When a pseudomorphic Mg overlayer on clean cubic TaN(100) is calculated with r2SCAN+rVV10 (remark: this method missed its lab check on wetting; includes a change of the substrate itself; a soft, vacancy-free slab, unlike the real crystal), the differential formation energy per atom of monolayer 3 (reference: unstrained bulk metal) is 0.04 eV.